Calculated properties

DFT (r2SCAN) predicts that CuRuO₄ (#30) has an elastic constant C44 of 94.1 GPa, an elastic constant C55 of 78.4 GPa and an elastic constant C66 of 88.6 GPa.

DFT (r2SCAN) predicts that Ca₃AgGa₃Si₂ (#189) has a ρλ along the worst axis of 37.2 ×10⁻¹⁶ Ω m².

DFT (r2SCAN) gives NbPd₈Cu₂ (#12) a niobium 4d density of states at the Fermi energy per eV per niobium atom of 0.92, a palladium 4d density of states at the Fermi energy per eV per palladium atom of 0.27 and a copper 3d density of states at the Fermi energy per eV per copper atom of 0.14.

r2SCAN+rVV10 predicts that Sb₂AsP (#6) has an interband contribution to ε_2 at 3 eV of 22 and an interband contribution to ε_2 at 5 eV of 6.5.

DFT (r2SCAN) gives Ni₂Pt₆Al (#136) a ρλ along the worst axis of 12.1 ×10⁻¹⁶ Ω m² and a current spin polarisation P of -4 %.

DFT (r2SCAN) gives L21 LaAg₂In (remark: metallic, and in good metals electrons carry most of the heat) a bulk-to-shear modulus ratio of 3.59, a speed of longitudinal sound waves of 3.44 km/s, a shear-wave speed c_s of 1.55 km/s, an average sound velocity of 1.75 km/s, a Debye temperature of 182 K and a minimum lattice thermal conductivity of 0.45 W/mK.

r2SCAN+rVV10 shifted to the HSE06 gap gives ordered Sr₂NI₀.₅Cl₀.₅ (#166) an index of refraction at 589 nm for light polarized perpendicular to the c-axis of 2.25 and a n_c(589 nm) of 2.29.

r2SCAN+U predicts that KGdNiO3 (Cmcm) has a K 3p orbital occupancy per atom of 6.0, a mean energy of the filled potassium 3p states measured from the valence band edge of -13.19 eV, a Gd 5d orbital occupancy per atom of 1.3, a mean energy of the filled gadolinium 5d states measured from the valence band edge of -2.79 eV, a Gd 4f orbital occupancy per atom of 7.1 and a mean energy of the filled gadolinium 4f states measured from the valence band edge of -2.40 eV.

DFT (r2SCAN) predicts that CrNi3Sb4 (P-3m1) has a R at λ = 450 nm of 43 %, a R at λ = 550 nm of 50 %, a R at λ = 633 nm of 56 % and a R at λ = 650 nm of 56 %.

DFT (r2SCAN) gives ScCu₆Ga₄ (#187) a ρλ along the worst axis of 14.4 ×10⁻¹⁶ Ω m².

r2SCAN+U gives BiCo₂O₆ (#162) a G-modulus of 86.0 GPa, a Young's modulus E of 224 GPa, a Poisson ratio of 0.31, a crystallographic density D_x of 7.65 g/cm3, a bulk modulus (K) of 189 GPa and an elastic anisotropy index Aᵁ of 0.13.

DFT (r2SCAN) predicts that Ca₅Sn₂N₆ (#12) has an enthalpy of formation of -0.70 eV/atom.